Formula & System & Functional & Remark & E_act vs. separately adsorbed reactants [eV] \\
\hline
reaction ZrBr4* + H* → ZrBr3* + HBr* on Al-terminated D023-ZrAl3(110) & - & optB88-vdW//rev-vdW-DF2 & the same calculation in rev-vdW-DF2 missed its lab check; the path's real top is probably higher; only an estimate, as no saddle converged & 2.33 \\
step MoI4* + Al* → MoI3* + AlI* on Mo(110) with a preadsorbed Al coverage of 14.3 nm⁻² & 1.12 nm² cell & optB88-vdW//rev-vdW-DF2 & the same calculation in rev-vdW-DF2 missed its lab check on clean surfaces' barriers & 0.55 \\
elementary step AlCl2(ads) + CuI(ads) → AlCl2I(ads) + Cu(ads) on η2-CuAl(001) (Al/Cu termination, axes b < c < a) & - & optB88-vdW//rev-vdW-DF2 & the same calculation in rev-vdW-DF2 missed its lab check; the saddle is only one stage's, and another may be higher; DFT didn't follow the whole path & 0.37 \\
reaction Ir(EtCp)(cod)* + O* → Ir(cod)* + cyclo[C(CH2CH3)(O)CHCHCHCH]* on Ir(100) & cod: 1,5-cyclooctadiene & RPBE//rev-vdW-DF2 & the path may rise further; only an estimate, as no saddle converged & 0.63 \\
MoF5* + SiH3* → MoF4* + SiH3F* on the Mo/Si-terminated tetragonal MoSi2(110) surface & - & optB88-vdW//rev-vdW-DF2 & the same calculation in rev-vdW-DF2 missed its lab check; a lower path, on which other bonds change too, may exist & 0.72 \\
reaction Ru(C6H6)(chd)* + O* → Ru(C6H6)* + cyclo[CH(O)CH2CH2CHCHCH]* on Ru(10-15) precovered with 5.9 O per nm² & 1.69 nm² cell, chd: 1,3-cyclohexadiene & rev-vdW-DF2 & this method missed its lab check on clean surfaces' barriers; the layer rearranges into a higher form than its reference, and a lower one may exist; an adsorbate's ring lies on the surface, and has nearly left its metal; the barrier may be far too high, as the path may not begin at the reactant's lowest pose; the search may have missed a lower arrangement of the layer; the barrier may be too low, as DFT didn't follow the whole path; a lower path may have been missed; DFT didn't follow the whole path & 1.92 \\
reaction Hf(N(CH3)2)3Cp(NH)* + H* → Hf(N(CH3)2)2Cp(NH)* + HN(CH3)2* on Hf/N-terminated HfN(100) & - & RPBE//rev-vdW-DF2 & a much lower path may exist; only an estimate, as no saddle converged & 1.89 \\
reaction Pt(CH3)2(cod)* + H* → Pt(CH3)(cod)* + CH4* on Pt(111) & cod: 1,5-cyclooctadiene & r²SCAN+rVV10//rev-vdW-DF2 & the same calculation in rev-vdW-DF2 missed its lab check & 0.91 \\
the reaction Ni(tmeda)Cl2* + AlH2* → Ni(tmeda)Cl* + AlH2Cl* on Al-terminated NiAl(100) & tmeda: tetramethylethylenediamine & r²SCAN+rVV10//rev-vdW-DF2 & the same calculation in rev-vdW-DF2 missed its lab check; the barrier may be too low, as DFT didn't follow the whole path; the barrier may be far too high, as the path may not begin at the reactant's lowest pose & 1.01 \\
the reaction Rh(acac)(cod)* + O* → Rh(cod)* + CH3C(O)2CHC(CH3)O* on Rh(211) precovered with 7.9 O per nm² & 1.78 nm² cell, acac: acetylacetonate, cod: 1,5-cyclooctadiene & RPBE//rev-vdW-DF2 & the surface itself rearranges; the layer rearranges into a higher form than its reference, and a lower one may exist; only an estimate, as no saddle converged & 2.92 \\